At the DFT-r2SCAN level, a freestanding sheet of SSe5TiW2 shows a formation energy per atom of -0.8 eV per atom.